Computed values

Within DFT (PBE), a (0001) slab of phenacite-type germanium nitride (7.8 Å film) is found to have a VBM depth below vacuum of 5.94 eV.

Within DFT-LDA, monoclinic Cd2Zn8TeS5Se4 (space group Pm, monoclinic) is found to have a directionally averaged hole effective mass (harmonic mean) of 0.315 mₑ and an energy of mixing ΔE_mix (reference states: CdZn4S3Se2 and CdZn4Te3Se2, both in space group Cm) of 1.558 meV per atom.

Within r2SCAN meta-GGA, monoclinic In4As3Sb (space group Cm, monoclinic) is found to have a lattice constant a of 14.45 Å, a b-axis length of 8.778 Å and a unit-cell edge length c of 10.48 Å.

Within r2SCAN meta-GGA, a neutral Rb vacancy defect (Vac_{Rb}) (8-fold site) in tetragonal Rb3TaO8 (space group I-42m, tetragonal) (24-atom cell) is found to have an average outward displacement of the defect's nearest neighbors of 0.048 Å and a maximum host-atom displacement of 0.183 Å.

A (110) slab of antifluorite lithium selenide (12.8 Å film) was studied in MS2, where its calculated bandgap equals 3.66 eV.

Within DFT (PBE), a neutral Ge vacancy defect (Vac_{Ge}) (site 2 of 3) in rhombohedral Ge3Si (space group R-3m, rhombohedral) (under +1% of biaxial strain in the (0001) plane ({111} on the underlying cubic axes), 32-atom cell) is found to have an average outward displacement of the defect's nearest neighbors of -0.151 Å and a maximum host-atom displacement of 0.281 Å.

Experiment gives GaP (F-43m) an electron affinity of 3.61 eV. Within DFT-LDA, a (0001) slab of rhombohedral gallium phosphide (space group R-3m, rhombohedral) (6.4 Å film) is found to have an electron affinity of 3.42 eV.

A (11-20) film of HgIn (about 7 Å thick, with Ag for the outermost Hg) was studied in DFT-LDA, where its electron work function equals 4.40 eV.

Pb substituting for Ga in beta-GaAlO3 (space group C2/m) (25% Pb) was studied in DFT (PBEsol) (remark: doubtful: the moment doesn't fit the electron count, so bands are partly filled on this k-mesh), where its net μ_spin per cell equals 0.695 μ_B and its largest local spin magnetic moment μ_spin equals 0.140 μ_B.

Within DFT (PBEsol), rhombohedral Mn2NiAuSb2 (space group R3m, rhombohedral) is found to have a ΔEf of -0.01 eV/atom.

Within PBE+rVV10L, the (111) surface of IrSn2 (space group Fm-3m) (14.7 Å film) is found to have a γ_surf of 0.94 J/m2.

Within PBE+D3(BJ), monoclinic Sb4Se3Te3 (space group Pm, monoclinic) is found to have a CBM effective mass of 0.26 mₑ.

Within DFT (PBE), tetragonal TiNbO4 (space group I-4m2, tetragonal) is found to have a largest local spin magnetic moment μ_spin of 0.462 μ_B.

tetragonal Ti2VC2N (space group I4mm, tetragonal) was studied in revPBE, where its average DOS within approximately ±0.2 eV of the Fermi level equals 0.423 states/eV per atom.

A neutral Ge vacancy defect (Vac_{Ge}) (next to 3 Pt) in hexagonal La2PtZnGe2 (space group P-6m2, hexagonal) (24-atom cell, from the pure elements) was studied in AM05 (remark: doubtful: it includes the strain energy of another functional's geometry), where its formation enthalpy equals 2.66 eV.

Within DFT (PBEsol), tetragonal Ti2Nb2CN3 (space group I4/mmm, tetragonal) is found to have a ΔEf of -1.38 eV/atom.

A neutral P antisite on the Nb site (P_{Nb}) (next to 6 P) in hexagonal NbPBr (space group P-6m2, hexagonal) (under -0.75% of biaxial strain in the (0001) plane, 24-atom cell) was studied in DFT-LDA, where its average DOS within approximately ±0.4 eV of the Fermi level equals 0.526 states/eV per atom.

CeCu2SiGe (space group I4mm) was studied in DFT (PBEsol), where its largest local spin magnetic moment μ_spin equals 0.224 μ_B.

Within MACE-MPA-0 (machine-learned potential), rhombohedral InGa2AlO6 (space group R3, rhombohedral) is found to have a B0 of 186 GPa.

As substituting for S (site 3 of 3) in a sheet of Hf4ZrS10 (5% As) was studied in HSE06 hybrid DFT, where its calculated energy gap between occupied and unoccupied states equals 0.000 eV.

A neutral Ta vacancy defect (Vac_{Ta}) (site 1 of 2) in hexagonal tantalum carbide (space group P63mc, hexagonal) (32-atom cell) was studied in r2SCAN meta-GGA, where its average outward displacement of the defect's nearest neighbors equals 0.100 Å and its maximum host-atom displacement equals 0.112 Å.

As measured, undoped SrO (Fm-3m) has a band gap of 5.77 eV. N substituting for O in rock-salt SrO (space group Fm-3m) (1 in 16) was studied in AM05, where its calculated widest band gap in the vicinity of the Fermi level equals 2.288 eV and its calculated energy gap between occupied and unoccupied states equals 0.000 eV.

When GeO2 (P42/mnm) is measured, the band gap is 4.68 eV (rutile). rutile GeO2 (space group P42/mnm) was studied in TPSS, where its calculated widest band gap in the vicinity of the Fermi level equals 1.873 eV and its calculated energy gap between occupied and unoccupied states equals 1.873 eV.

Within DFT (PBE), a neutral As vacancy defect (Vac_{As}) in cubic Ga4AsP3 (space group P-43m, cubic) (32-atom cell, from the pure elements) is found to have a formation enthalpy of 3.27 eV.